First-principles data

Q: What does r2SCAN+rVV10 give for a surface O atom (bonded to 3 Zn; 2.7 Å below the adsorbate-free surface's top heavy atom) beside intact adsorbed aniline on fluorinated wurtzite ZnO(10-10), with 11.9 F per nm² (coverage 0.75 per nm²) (remark: the surface is metastable, as it has a lower form; a bond of the surface opens)?
A: The smallest bonded O–Zn distance is 1.87 Å and the longest O-Zn bond distance is 1.91 Å.